Simulation summary

- RuTi [Pm-3m], Rh substitutional on Ru (RhRu): optB86b-vdW on r²SCAN geometries (remark: not checked against measurements) solution energy of Rh relative to bulk Rh and bulk Ru -0.06 eV
- Ta2AlC [P63/mmc], Be on C's site: PBEsol on r²SCAN geometries (remark: not checked against measurements) solution energy of Be relative to bulk Be and diamond 2.52 eV
- NiSi [Pnma], Sb on Ni's site: optB86b-vdW on r²SCAN geometries (remark: not checked against measurements) solution energy of Sb relative to bulk Sb and bulk Ni 4.94 eV
- RuAl [Pm-3m], Os substitutional on Al (OsAl): optB86b-vdW on r²SCAN geometries (remark: not checked against measurements) solution energy of Os relative to bulk Os and bulk Al 2.10 eV
- V<sub>2</sub>N [P-31m], one O atom captured by the V monovacancy, O next to 5 V and 2 N, including the vacancy's formation, O taken from H2O with release of H2, removed V referred to the pure element: r²SCAN+rVV10 on rescaled r²SCAN geometries (remark: not checked against measurements) solution energy E<sub>sol</sub> excluding zero-point energy 1.78 eV, solution energy including r2SCAN zero-point energy 1.57 eV
- Co [P6<sub>3</sub>/mmc], one phosphorus atom captured by a single vacancy, ferromagnetic, P next to 12 Co, including the vacancy's formation, P taken from P2 gas: r²SCAN on rescaled RPBE geometries (remark: not checked against measurements; this functional tends to overestimate metals' moments) solution energy E<sub>sol</sub> excluding zero-point energy -1.46 eV, solution energy including RPBE zero-point energy -1.45 eV
- Ni2Al3 [P-3m1], K on Ni's site, rich limits set by the pure elements or spontaneous vacancies, ignoring other compounds: RPBE on r²SCAN geometries (remark: not checked against measurements) K impurity formation energy in the Ni-rich limit, referenced to bulk K 6.43 eV, K impurity formation energy in the Al-rich limit, referenced to bulk K 4.95 eV
- an extra Ge atom in phosphosilicate glass with one P to eight Si, charge +3, Fermi level at mid-gap, mean over cells' lowest sites: PBEsol on r²SCAN geometries (remark: not checked against measurements; the glass is a bond-switching model) incorporation energy with respect to bulk Ge 6.78 eV, solution energy with a gas-phase Ge atom as reference 2.63 eV
- single Ir impurity in carbon-doped silicon oxide (SiCOH) with 25% CH<sub>2</sub> bridging, charge +3, Fermi level at mid-gap, mean over cells' lowest sites: HSE06 on r²SCAN geometries (remark: not checked against measurements; the glass is a bond-switching model) solution energy with a gas-phase Ir atom as reference 4.58 eV
- single interstitial Ag atom in a-SiOCN:H with 11% H, charge -1, Fermi level at mid-gap, mean over cells' lowest sites: r²SCAN+rVV10 on r²SCAN geometries (remark: not checked against measurements; the glass is a bond-switching model) incorporation energy with respect to bulk Ag 2.19 eV, solution energy with a gas-phase Ag atom as reference -0.98 eV
- AuAl2 [Fm-3m], Fe on Au's site: r²SCAN (remark: not checked against measurements) solution energy of Fe relative to bulk Fe and bulk Au 1.51 eV
- IrO2 [P42/mnm], Ca on Ir's site, rich limits set by the pure elements or spontaneous vacancies, ignoring other compounds: r²SCAN (remark: not checked against measurements) Ca impurity formation energy in the Ir-rich limit, referenced to bulk Ca -3.15 eV, Ca impurity formation energy in the O-rich limit, referenced to bulk Ca -6.00 eV